Calculated properties

r2SCAN+rVV10 run on orthorhombic Sr2Nb2O7(010)/cubic AlP(100) junction, fit 2 finished: work of separation = 1.04 J m-2, minimum atom–atom distance between film and substrate = 1.80 Å, interfacial dipole energy = -1.35 eV